Computed values

[r²SCAN+U] Sr2ScMoO6 (C2/m): elastic constant (C11) = 270 GPa, elastic constant (C12) = 93.0 GPa, elastic constant (C13) = 120 GPa, elastic constant (C22) = 278 GPa, elastic constant (C23) = 98.9 GPa, elastic constant (C33) = 284 GPa